Calculated properties

RPBE-D3//r²SCAN+rVV10 gives HfCp(NMe2)3 adsorbed on bare β-Si3N4(0001) (0.67 intact molecules per nm²) (remark: not checked against measurements; partly dissociated, with a bond stretched by over 18%; the surface is metastable, as it has a lower form; at best metastable, as a reacted form is lower in r2SCAN+rVV10) an electronic adsorption energy ΔE_ads, exothermic negative of -4.98 eV. HSE06 gives a Sr atom occupying a Li lattice site (SrLi) in ferroelectric lithium niobate in R3c (remark: the host's gap is unsure; this method missed its lab check) a (+1/0) level relative to the valence band maximum of 4.57 eV and a (+1/0) level's depth below the conduction band minimum of 0.56 eV. PBEsol predicts that B diffusion along the Σ3 (112)[1-10] symmetric tilt grain boundary in bcc W (remark: the same calculation in r2SCAN missed its lab check) has an activation energy for diffusion along [1-10] (including any defect formation energy) of 2.42 eV, an activation energy for diffusion along [11-1] (including any defect formation energy) of 2.77 eV, a change in diffusion activation energy from bulk to boundary (direction of lowest activation energy) of 0.81 eV and a difference between grain-boundary and bulk activation energies plus segregation energy (lowest-barrier direction) of -0.82 eV. rev-vdW-DF2//r²SCAN+rVV10 predicts that the reaction O-H* + ZrCl4 → O-ZrCl3* + HCl (first ligand exchange) on hydroxylated α-Al2O3(0001) surface with 5.1 nm⁻² terminal and 5.1 nm⁻² bridging OH (cell area 1.37 nm²) (remark: not checked against measurements) has a net energy change from isolated reactants to isolated products of -0.48 eV, a relative energy of the adsorbed product state before desorption (separated reactants = 0) of -0.80 eV and a gaseous product desorption energy of 0.33 eV. r²SCAN predicts that Br hopping between interstitial positions in TiAl (titanium aluminide) in P4/mmm (remark: not checked against measurements; run without spin, though r2SCAN would give the crystal moments) has a classical energy barrier to three-dimensional migration (no ZPE) of 1.72 eV and a ZPE-corrected migration barrier for 3D diffusion of 1.70 eV. HSE06 on r²SCAN geometries predicts that an In atom (bonded to 4 O; to 5 O without the defect; 2.16 Å from the defect) at an O vacancy (charge 0; the missing O was bonded to 2 In and 1 Zn; nearest metals In at 1.7 Å, In at 2.2 Å, Zn at 2.4 Å, In at 3.0 Å and In at 3.1 Å) in In-Ga-Zn oxide (amorphous, 2:1:3 metal atomic ratio) (remark: such values missed their lab check, which had only other elements; a learned potential made the glass) has a ¹¹⁵In NQCC (C_Q) of -265 MHz. PBEsol predicts that a single Cu adatom on Pt(111) under 1.5% of biaxial tension (remark: not checked against measurements) has an E_d (hopping, easiest direction) of 0.202 eV. DD-r²SCAN + one-dimensional multiphonon theory with HSE06 coupling gives the H–Sc complex (H(i)–Sc(Al)) in wurtzite aluminum nitride in P6_3mc (net spin moment: 0 μB for charge +1, 1 μB for charge 0, metastable defect configuration for charge +1) (remark: one charge is never the lowest (negative U); the carrier moves to other atoms on the way, and a lower barrier may exist; one vibration describes it poorly; other routes probably dominate; such values missed their lab check badly, and real capture can be far faster) a direct multiphonon electron capture cross-section at 300 K, charge state +1 of 3.1e-19 cm². PBEsol + harmonic transition-state theory on rescaled r²SCAN geometries and vibrations predicts that Cl hopping between interstitial positions in Ti2AlN in P6_3/mmc (fastest diffusion direction, in the (001) plane, p(HCl) = p(H2) = 1 bar, assuming a dilute solution and no compound formation) (remark: not checked against measurements; one saddle of the network is mostly a move of host atoms, with an assumed prefactor) has a common logarithm of the permeability coefficient in atoms per metre per second at 100 °C of -38.0, a common logarithm of the permeability coefficient in atoms per metre per second at 400 °C of -13.5 and a common logarithm of the permeability coefficient in atoms per metre per second at 800 °C of -2.1. r²SCAN gives an interstitial O defect in the near-interface region of a SiO2/4H-SiC(1-100) stack (5.5 Å into the 4H-SiC from interface 2, bonded to 1 C + 1 Si at charge 0, bonded to 4 Si at charge -2, Fermi level at the VBM of 4H-SiC, against O2 molecules) (remark: one site in one model; its depth differs with its charge; not checked against measurements) an E_f (q = -2) of 5.33 eV. LAK on r²SCAN geometries predicts that a Zn atom (bonded to 4 O at 1.91 to 2.10 Å) in amorphous In-Zn oxide (In:Zn = 1:5) (defect-free, quenched sample 6) (remark: such values missed their lab check; a learned potential made the glass) has a ⁶⁷Zn NQCC (C_Q) of 24.3 MHz. PBEsol on HSE06 geometries gives the Se–Al complex (SeSi–AlSi) in diamond cubic silicon in Fd-3m (charge 0, spin 1/2, about C3v symmetry, nucleus: Si with 4 Si at 2.36 Å, 3.7 Å from the atom with the most spin, mean of 6 alike) (remark: probably depends on the cell's size) a site spin magnetisation (Voronoi-cell integration) of 0.013 electrons.